First-principles data

Q: What does r²SCAN give for Ga$_{3}$AlNSb$_{3}$ [Pmm2, no. 25]?
A: The volume is 23.7 Å³ per atom.

Q: What does PET-OMAD-S (machine-learned potential) give for CuHg$_{2}$GaSe$_{4}$ [I-42m, no. 121]?
A: The volume is 24.9 Å³ per atom.

Task: estimate the GGA-PBEsol result for Ti$_{3}$Mo$_{4}$ [R-3m, no. 166].
Answer: volume 15.4 Å³ per atom

Q: What does HSE give for Ti5NbC3N3 [P3m1]?
A: The volume is 9.8 Å³ per atom.